DFT results

1. Zr2TiN (P63/mmc): MS-PBEl density of states within about 0.2 eV of the Fermi level 0.816 states/eV per atom
2. ZrVGa (I4/mmm): r²SCAN density of states within about 0.2 eV of the Fermi level 0.915 states/eV per atom
3. PdNiIn (P4/nmm): PBEsol density of states within about 0.2 eV of the Fermi level 0.593 states/eV per atom
4. In3P2 (P-3m1): HSE06 (remark: doubtful) density of states within about 0.2 eV of the Fermi level 0.293 states/eV per atom